Simulation summary

Co diffusion along the Σ7 (21-30)[0001] symmetric tilt grain boundary in hcp Ru
functional: DFT-r2SCAN
remark: this method missed its lab check; may depend on the cell's width
E_m of the Co interstitial/interstitialcy along [0001]: 1.45 eV
E_m of the Co interstitial/interstitialcy along [4-510]: 3.53 eV